hybrid DFT (HSE06) gives As6 Ge3 Mg4 P2 Si1 in #1 an E_mix (ref. Mg2Si2PAs3 and Mg2Ge2PAs3, both C2) of 0.579 meV atom⁻¹.
hybrid DFT (HSE06) predicts that As3 Ge1 Mg2 P1 Si1 in #1 has an E_mix (ref. Mg2Si2PAs3 and Mg2Ge2PAs3, both C2) of -0.219 meV atom⁻¹.